1. PbFCl, sheet: HSE06 electron affinity 3.48 eV
2. NpSO₅, two-dimensional (2D) nanosheet, +3.6% biaxial strain in its plane: HSE06 electron affinity 5.46 eV
3. In3GaTe4, sheet: rSCAN (remark: doubtful) electron affinity 4.07 eV
4. In₂Si₂P₃Br₃, two-dimensional (2D) nanosheet: LDA (remark: doubtful) electron affinity 4.32 eV
5. Ga₂Te₃, two-dimensional (2D) nanosheet: PBEsol electron affinity 4.46 eV
6. Sn₂SeTe, two-dimensional (2D) nanosheet, +2.4% biaxial strain in its plane: HSE12 electron affinity 3.43 eV
7. ZrSnSSe₃, two-dimensional (2D) nanosheet, +1% uniaxial strain in its plane, at right angles to a shortest lattice vector: HSE06 electron affinity 5.74 eV
8. SnTe, two-dimensional (2D) nanosheet: PBEsol electron affinity 3.44 eV
9. ScGeBiTe₄, two-dimensional (2D) nanosheet, +1.5% biaxial strain in its plane: r2SCAN (remark: doubtful) electron affinity 5.10 eV
10. BiSb₃SeTe₅, two-dimensional (2D) nanosheet, +4% uniaxial strain in its plane, at right angles to a shortest lattice vector, other dimensions held: LDA (remark: doubtful) electron affinity 4.88 eV
11. C₃NH₅Br, two-dimensional (2D) nanosheet: mBEEF electron affinity 2.77 eV
12. WMoO₆, two-dimensional (2D) nanosheet, +1.6% biaxial strain in its plane: r2SCAN (remark: doubtful) electron affinity 6.77 eV
13. PbFBr, two-dimensional (2D) nanosheet, on the lattice of PbFI: r2SCAN electron affinity 4.05 eV
14. TiSn₃Se₈, two-dimensional (2D) nanosheet, +0.75% uniaxial strain in its plane, at right angles to a shortest lattice vector: r2SCAN electron affinity 5.92 eV
15. HfZrTi₂Se₈, two-dimensional (2D) nanosheet, +0.5% uniaxial strain in its plane, at right angles to a shortest lattice vector: r2SCAN electron affinity 5.40 eV
16. Ge₂Bi₂S₅, two-dimensional (2D) nanosheet, on the lattice of Ge2Bi2Se5: revTPSS electron affinity 5.64 eV
17. Bi₂O₂ClBr, two-dimensional (2D) nanosheet, +1% biaxial strain in its plane: PBEsol (remark: doubtful) electron affinity 4.90 eV
18. BiSbTe₃, two-dimensional (2D) nanosheet, +2% uniaxial strain along a shortest lattice vector: PBEsol+D3(BJ) electron affinity 4.50 eV
19. Sn₂ZrS₆, two-dimensional (2D) nanosheet: MS0 electron affinity 5.54 eV
20. SnInScTe₄, two-dimensional (2D) nanosheet: HSE06 (remark: doubtful) electron affinity 4.69 eV
21. PuI₃, two-dimensional (2D) nanosheet: PBEsol+U electron affinity 4.15 eV
22. TiCl3, sheet, +2% uniaxial strain along a shortest lattice vector: PBEsol (remark: doubtful) electron affinity 4.91 eV
23. InS, two-dimensional (2D) nanosheet: PBEsol electron affinity 4.49 eV
24. Sb₂SeS₂, two-dimensional (2D) nanosheet, +3% biaxial strain in its plane: PBEsol+D3(BJ) electron affinity 4.57 eV
25. Ge₂SeTe, two-dimensional (2D) nanosheet: PBEsol (remark: doubtful) electron affinity 3.61 eV
26. CdBr₂, two-dimensional (2D) nanosheet, -1% uniaxial strain in its plane, at right angles to a shortest lattice vector: r2SCAN electron affinity 3.66 eV
27. Sn₂GeSe₆, two-dimensional (2D) nanosheet, +1% biaxial strain in its plane: r2SCAN electron affinity 5.54 eV
28. Mo₂S₂SeTe, two-dimensional (2D) nanosheet, +1.6% biaxial strain in its plane: r2SCAN (remark: doubtful) electron affinity 4.65 eV
29. Al₂SeS, two-dimensional (2D) nanosheet, on the lattice of Ga2SeS: r2SCAN electron affinity 3.87 eV
30. SnS₂, two-dimensional (2D) nanosheet, +1% biaxial strain in its plane: HSE06@PBE electron affinity 4.98 eV
31. CdSn₅O₆, two-dimensional (2D) nanosheet: WC (remark: doubtful) electron affinity 3.13 eV
32. SnMgSSe, two-dimensional (2D) nanosheet, +2.25% biaxial strain in its plane: HSE06 (remark: doubtful) electron affinity 4.26 eV